At the HSE06 level, a substitutional S dopant in Si-I (charge +1, spin 1/2, about C3v symmetry, nucleus: Si with 4 Si at 2.35 to 2.37 Å, 3.77 Å from the atom with the most spin, mean of 6 alike) (remark: the isotropic part lacks core polarization) shows a ²⁹Si principal hyperfine coupling constant (smallest in magnitude) of -10.2 MHz, a ²⁹Si hyperfine parameter A2 (principal values ordered by magnitude) of -10.9 MHz and a largest-magnitude principal value of the ²⁹Si hyperfine tensor of -12.6 MHz.